formula & space group & system & theory & remark & result \\
\hline
the aqueous conversion of [VO2(C2H3O2)(OH)]⁻ (tetrahedral, singlet, ligand bound by 1 carboxyl O) to [VO2(C2H3O2)(OH)]⁻ (trigonal bipyramidal, singlet, ligand bound by 2 carboxyl O) & - & ligand, in any protonation state: acetate & ωB97M-V/SMD//B3LYP-D4 with no outer waters & not checked against measurements & standard Gibbs energy change at 25 °C 6.0 kJ/mol \\
dissociation of adsorbed TiF$_{3}$ into adsorbed TiF$_{2}$ and an adsorbed F atom on Al-terminated γ-TiAl(110) & - & - & harmonic transition-state theory on RPBE//rev-vdW-DF2 & may include the slab's own magnetism & log10 of the forward rate constant in s⁻¹ (200 °C) 6.4; log10 of the forward rate constant in s⁻¹ (300 °C) 7.6; log10 of the forward rate constant in s⁻¹ (400 °C) 8.4; log10 of the backward rate constant in s⁻¹ (300 °C, per site at unit coverages) 11.2 \\
gas-phase ligand exchange Rh(acac)(cod) + BH3 → RhH(cod) + BH2OC(CH3)(CHC(CH3)(O)) & - & acac: acetylacetonate, cod: 1,5-cyclooctadiene & ωB97X-D3(BJ) & - & transition-state entropy at 298 K and 1 bar (relative to the separated reactants, singlet path, step 2 of 2) -148.2 J/(mol K); zero-point contribution to the transition-state enthalpy (relative to the separated reactants, singlet path, step 2 of 2) 11.4 kJ/mol \\
wurtzite Al0.67Sc0.33N with Y on 12.5% of the cation sites & - & stress-free, one quasi-random Al26Sc16Y6N48 cell & HSE & - & static permittivity perpendicular to c (at fixed strain) 10.14; static permittivity along c (at fixed strain) 14.96 \\
initially bare Si0.5Ge0.5(100), with buckled dimers (p(2×2)), after adsorbing 1.6 Br per nm² & - & 1.23 nm² cell & r2SCAN+rVV10 & from a provisional projection; one random arrangement of the alloy & mean Br-Si ICOHP (added Br bonded to 1 Si) -6.06 eV; mean Br-Si bond order ICOBI (added Br bonded to 1 Si) 0.89 \\
an isolated pair of neutral Ar and Mn atoms & - & lowest electronic state found, relative to the separate atoms & scalar-relativistic r2SCAN & not checked against measurements & interaction energy (1.1 Å apart) 48.72 eV; interaction energy (1.2 Å apart) 33.17 eV; interaction energy (1.3 Å apart) 22.80 eV; interaction energy (1.4 Å apart) 15.80 eV; interaction energy (1.5 Å apart) 11.10 eV; interaction energy (1.6 Å apart) 7.606 eV \\
amorphous oxide with a metal composition of In:Ga:Zn = 5:1:3 & - & In atom (bonded to 6 O; to 5 O without the defect; 2.52 Å from the defect) at interstitial H (charge +1; as a hydroxyl; nearest metals Zn at 2.4 Å, In at 2.5 Å, In at 2.8 Å, In at 3.0 Å and In at 3.1 Å) & HSE06 on r2SCAN geometries & such values missed their lab check, which had only other elements; a learned potential made the glass & quadrupole coupling C_Q of ¹¹⁵In -127 MHz \\
alpha-germanium selenide & Pnma & Ti$_{Ge}$ center & r2SCAN+rVV10 with HSE06 band edges & this method missed its lab check on levels & zero phonon line (electron capture at charge +1) 0.73 eV \\